{"formula": "substitutional Ga on Si site 13 (4 Ti, 2 Ge and 1 Si neighbors) in the amorphous Ti0.33(Si,Ge)0.67 contact layer on Si0.5Ge0.5 (sample 4)", "xc": "HSE06+SOC", "segregation energy from the bulk [eV]": -0.787, "shift of the electron barrier [eV]": -0.00774}
{"formula": "Sn_Si at the a-Zr0.50Si0.50/Si contact (sample 1, plane 1, site 1, neighbours: 1 Zr, 4 Si)", "xc": "r2SCAN (VASP, relaxed, spin orbit: False)", "segregation energy from the bulk [eV]": -0.396, "shift of the electron barrier [eV]": 0.00335, "volume added by the dopant [Å³]": 10.0}
{"formula": "substitutional P on Si site 1 of plane 4, with 4 Si nearest neighbors, in sample 3 of an amorphous Ti0.33Si0.67 contact to Si", "xc": "r2SCAN (VASP, relaxed)", "segregation energy from the bulk [eV]": -0.417, "shift of the electron barrier [eV]": -0.942, "volume added by the dopant [Å³]": -1.77}
{"formula": "substitutional As on Si site 1 of plane 2, with 4 Si nearest neighbors, in sample 2 of an amorphous Ti0.33Si0.67 contact to Si", "xc": "HSE06+SOC", "segregation energy from the bulk [eV]": -1.04, "shift of the electron barrier [eV]": -0.327}
{"formula": "substitutional B on Si site 4 of plane 4, with 4 Si nearest neighbors, in sample 9 of an amorphous Ti0.50Si0.50 contact to Si", "xc": "PET-MAD (a learned potential, unrelaxed)", "segregation energy from the bulk [eV]": -0.149}
{"formula": "In for Si in plane 3 (site 2, with 4 Si as neighbours) at a contact of amorphous Ti0.50Si0.50 on Si, sample 1", "xc": "HSE06+SOC (our DFT code)", "segregation energy from the bulk [eV]": -0.604, "shift of the electron barrier [eV]": 0.417}
{"formula": "B for Si in the film (site 7, with 4 Ti, 2 Ge and 2 Si as neighbours) at a contact of amorphous Ti0.33(Si,Ge)0.67 on Si0.5Ge0.5, sample 4", "xc": "HSE06 (our DFT code, unrelaxed)", "segregation energy from the bulk [eV]": -0.655, "shift of the electron barrier [eV]": 0.0197}
{"formula": "substitutional Se on Si site 6 (5 Ti and 2 Si neighbours) in plane 1 of the a-Ti0.50Si0.50/Si contact (wide sample 3)", "xc": "PET-MAD (a learned potential, unrelaxed)", "segregation energy from the bulk [eV]": -1.26}